Task: estimate the HSE result for ScInSnAl (Pmmm, #47) (remark: doubtful).
Answer: mean Fermi velocity 5.977 10⁵ m/s

Task: estimate the AM05 result for La<sub>3</sub>O<sub>4</sub>At (P4/mmm, #123).
Answer: mean electronic relative permittivity 5.007, long-wavelength refractive index (mean over directions) 2.237 and birefringence (extraordinary less ordinary index) -0.194